Calculated properties

Within PET-MAD, on structures that it relaxed and DFT didn't, Rh3SiZn2(010) in Cmmm (remark: on the RhZn side of (010), next to Rh) is found to have a ΔE‡(H2* dissociation, MLIP//MLIP) of 0.01 eV, an energy of the H2 dissociation transition state, optimised and evaluated with a machine-learned interatomic potential of -0.49 eV and a MLIP energy of adjacent coadsorbed H2 fragments (MLIP-relaxed structures) of -0.69 eV. Within PET-MAD, on structures that it relaxed and DFT didn't, the (111) surface of Nb3Cr3C in Fd-3m (remark: on the Nb side of (111), next to Nb) is found to have a ΔE‡(H2* dissociation, MLIP//MLIP) of 0.04 eV and an energy of the H2 dissociation transition state, optimised and evaluated with a machine-learned interatomic potential of -0.27 eV. Within PET-MAD, on structures that it relaxed and DFT didn't, the (001) surface of ZrIr2Si2 in I4/mmm (remark: on (001), next to Si and Zr) is found to have a ΔE‡(H2* dissociation, MLIP//MLIP) of 0.35 eV, an energy of the H2 dissociation transition state, optimised and evaluated with a machine-learned interatomic potential of -0.22 eV and a MLIP energy of adjacent coadsorbed H2 fragments (MLIP-relaxed structures) of -0.77 eV. Within PET-MAD, on structures that it relaxed and DFT didn't, C11b MoSi2(110) (remark: on (110), next to Mo) is found to have a ΔE‡(H2* dissociation, MLIP//MLIP) of 0.30 eV and an energy of the H2 dissociation transition state, optimised and evaluated with a machine-learned interatomic potential of -0.39 eV.